With r2SCAN+U, we obtain for BaSrCrSnO6 (F-43m) a conduction-band density-of-states effective mass of 2.2 m0, a CB effective density of states at 300 K of 8e+19 cm^-3, an energy difference from the first conduction band to the next with the same spin of 2.27 eV, an energy offset to the CBM of the other spin channel of 1.74 eV, an effective mass of holes of 2.8 m0 and an effective hole mass for density of states calculations of 3.8 m0.
With r2SCAN+rVV10, we obtain for TlPmGeBr6 (P312) a conduction-band density-of-states effective mass of 4.4 m0, a CB effective density of states at 300 K of 2.3e+20 cm^-3, an energy distance from the lowest conduction band to the next of 0.06 eV, an effective mass of holes of 1.4 m0, an effective hole mass for density of states calculations of 1.5 m0 and a VB effective density of states at 300 K of 4.6e+19 cm^-3.
With r²SCAN, we obtain for rubidium hexafluorohafnate (P4_2/mnm) a conduction-band density-of-states effective mass of 0.61 m0, a CB effective density of states at 300 K of 1.2e+19 cm^-3, an energy distance from the lowest conduction band to the next of 0.86 eV, an effective mass of holes of 39 m0, an effective hole mass for density of states calculations of 22 m0 and a VB effective density of states at 300 K of 2.5e+21 cm^-3.
Calculations on Na2BeTiS4 (I-4) with r²SCAN yield a conduction-band density-of-states effective mass of 1.9 m0, a CB effective density of states at 300 K of 6.6e+19 cm^-3, an energy distance from the lowest conduction band to the next of 0.30 eV, an effective mass of holes of 3.4 m0, an effective hole mass for density of states calculations of 12 m0 and a VB effective density of states at 300 K of 1.1e+21 cm^-3.
With r²SCAN, we obtain for Pr2Cu2O2TeSe (P4mm) a conduction-band density-of-states effective mass of 0.40 m0, a CB effective density of states at 300 K of 6.4e+18 cm^-3, an energy distance from the lowest conduction band to the next of 0.37 eV, an effective mass of holes of 0.70 m0, an effective hole mass for density of states calculations of 2.2 m0 and a VB effective density of states at 300 K of 8.4e+19 cm^-3.
Calculations on CaEu2V2O8 (R-3m) with r²SCAN yield a conduction-band density-of-states effective mass of 2.9 m0, a CB effective density of states at 300 K of 1.2e+20 cm^-3, an energy difference from the first conduction band to the next with the same spin of 0.23 eV, an energy offset to the CBM of the other spin channel of 0.28 eV, an effective hole mass for density of states calculations of 38 m0 and a VB effective density of states at 300 K of 5.9e+21 cm^-3.
With r2SCAN+U, we obtain for InGaUBr6 (P-31c) a conduction-band density-of-states effective mass of 11 m0, a CB effective density of states at 300 K of 9.7e+20 cm^-3, an energy difference from the first conduction band to the next with the same spin of 0.00 eV, an energy offset to the CBM of the other spin channel of 1.02 eV, an effective mass of holes of 0.86 m0 and an effective hole mass for density of states calculations of 0.56 m0.
With r2SCAN+rVV10, we obtain for Na2SrBr4 (Imma) a conduction-band density-of-states effective mass of 0.37 m0, a CB effective density of states at 300 K of 5.6e+18 cm^-3, an energy distance from the lowest conduction band to the next of 0.81 eV, an effective mass of holes of 2.6 m0, an effective hole mass for density of states calculations of 5.6 m0 and a VB effective density of states at 300 K of 3.3e+20 cm^-3.
With r2SCAN+rVV10, we obtain for C9H18N2O4 (P2_1) a conduction-band density-of-states effective mass of 4.2 m0, a CB effective density of states at 300 K of 2.2e+20 cm^-3, an energy distance from the lowest conduction band to the next of 0.03 eV, an effective mass of holes of 7.5 m0, an effective hole mass for density of states calculations of 9.8 m0 and a VB effective density of states at 300 K of 7.7e+20 cm^-3.
Calculations on orthorhombic strontium plumbate with r²SCAN yield a conduction-band density-of-states effective mass of 0.60 m0, a CB effective density of states at 300 K of 1.2e+19 cm^-3, an energy distance from the lowest conduction band to the next of 1.96 eV, an effective mass of holes of 1.2 m0, an effective hole mass for density of states calculations of 3.0 m0 and a VB effective density of states at 300 K of 1.3e+20 cm^-3.
With r2SCAN+rVV10, we obtain for C22H32CoN2O10 (P1) a conduction-band density-of-states effective mass of 14 m0, a CB effective density of states at 300 K of 1.3e+21 cm^-3, an energy difference from the first conduction band to the next with the same spin of 1.23 eV, an energy offset to the CBM of the other spin channel of 1.58 eV, an effective hole mass for density of states calculations of 13 m0 and a VB effective density of states at 300 K of 1.2e+21 cm^-3.
With r²SCAN, we obtain for LiSrN (Pnma) a conduction-band density-of-states effective mass of 0.27 m0, a CB effective density of states at 300 K of 3.6e+18 cm^-3, an energy distance from the lowest conduction band to the next of 1.30 eV, an effective mass of holes of 2.8 m0, an effective hole mass for density of states calculations of 6.3 m0 and a VB effective density of states at 300 K of 3.9e+20 cm^-3.
With r2SCAN+rVV10, we obtain for NaBeInCl4 (P2_1/m) a conduction-band density-of-states effective mass of 0.93 m0, a CB effective density of states at 300 K of 2.2e+19 cm^-3, an energy distance from the lowest conduction band to the next of 0.56 eV, an effective mass of holes of 1.1 m0, an effective hole mass for density of states calculations of 1.9 m0 and a VB effective density of states at 300 K of 6.5e+19 cm^-3.
With r²SCAN, we obtain for Na4NiU3N8 (C2/m) a conduction-band density-of-states effective mass of 5.2 m0, a CB effective density of states at 300 K of 3e+20 cm^-3, an energy distance from the lowest conduction band to the next of 0.28 eV, an effective mass of holes of 6.2 m0, an effective hole mass for density of states calculations of 13 m0 and a VB effective density of states at 300 K of 1.2e+21 cm^-3.
Calculations on Li3CmS3 (R-3) with r²SCAN yield a conduction-band density-of-states effective mass of 18 m0, a CB effective density of states at 300 K of 1.9e+21 cm^-3, an energy difference from the first conduction band to the next with the same spin of 0.04 eV, an effective mass of holes of 1.6 m0, an effective hole mass for density of states calculations of 2.2 m0 and a VB effective density of states at 300 K of 8.2e+19 cm^-3.
With r²SCAN, we obtain for Na2Se2O7 (P-1) a conduction-band density-of-states effective mass of 0.64 m0, a CB effective density of states at 300 K of 1.3e+19 cm^-3, an energy distance from the lowest conduction band to the next of 1.02 eV, an effective mass of holes of 9.4 m0, an effective hole mass for density of states calculations of 7.8 m0 and a VB effective density of states at 300 K of 5.5e+20 cm^-3.
With r²SCAN, we obtain for F-type samarium disilicate a conduction-band density-of-states effective mass of 0.54 m0, a CB effective density of states at 300 K of 1e+19 cm^-3, an energy distance from the lowest conduction band to the next of 0.17 eV, an effective mass of holes of 14 m0, an effective hole mass for density of states calculations of 11 m0 and a VB effective density of states at 300 K of 9.4e+20 cm^-3.
Calculations on RbAu3Se2 (P-3m1) with r2SCAN+rVV10 yield a conduction-band density-of-states effective mass of 0.57 m0, a CB effective density of states at 300 K of 1.1e+19 cm^-3, an energy distance from the lowest conduction band to the next of 1.08 eV, an effective mass of holes of 0.48 m0, an effective hole mass for density of states calculations of 0.93 m0 and a VB effective density of states at 300 K of 2.2e+19 cm^-3.
With r²SCAN, we obtain for scheelite erbium orthovanadate a conduction-band density-of-states effective mass of 3.2 m0, a CB effective density of states at 300 K of 1.5e+20 cm^-3, an energy distance from the lowest conduction band to the next of 0.01 eV, an effective mass of holes of 2.9 m0, an effective hole mass for density of states calculations of 5.8 m0 and a VB effective density of states at 300 K of 3.5e+20 cm^-3.
With r2SCAN+rVV10, we obtain for BaSrCdAsP (Cmc2_1) a conduction-band density-of-states effective mass of 0.24 m0, a CB effective density of states at 300 K of 2.9e+18 cm^-3, an energy distance from the lowest conduction band to the next of 0.36 eV, an effective mass of holes of 0.51 m0, an effective hole mass for density of states calculations of 0.55 m0 and a VB effective density of states at 300 K of 1e+19 cm^-3.
With r2SCAN+U, we obtain for BaMnWO6 (P312) a conduction-band density-of-states effective mass of 3.6 m0, a CB effective density of states at 300 K of 1.7e+20 cm^-3, an energy difference from the first conduction band to the next with the same spin of 0.35 eV, an energy offset to the CBM of the other spin channel of 0.84 eV, an effective mass of holes of 3.0 m0 and an effective hole mass for density of states calculations of 2.8 m0.
With r2SCAN+U, we obtain for SrMo2(PO4)3 (P-1) a conduction-band density-of-states effective mass of 15 m0, a CB effective density of states at 300 K of 1.5e+21 cm^-3, an energy difference from the first conduction band to the next with the same spin of 0.12 eV, an effective mass of holes of 21 m0, an effective hole mass for density of states calculations of 8.4 m0 and a VB effective density of states at 300 K of 6.1e+20 cm^-3.
With r²SCAN, we obtain for TlGaP2S7 (C2) a conduction-band density-of-states effective mass of 1.3 m0, a CB effective density of states at 300 K of 3.9e+19 cm^-3, an energy distance from the lowest conduction band to the next of 0.70 eV, an effective mass of holes of 1.6 m0, an effective hole mass for density of states calculations of 2.5 m0 and a VB effective density of states at 300 K of 9.8e+19 cm^-3.
Calculations on K2NaGaP2 (Ibam) with r2SCAN+rVV10 yield a conduction-band density-of-states effective mass of 1.2 m0, a CB effective density of states at 300 K of 3.2e+19 cm^-3, an energy distance from the lowest conduction band to the next of 0.99 eV, an effective mass of holes of 1.9 m0, an effective hole mass for density of states calculations of 5.8 m0 and a VB effective density of states at 300 K of 3.5e+20 cm^-3.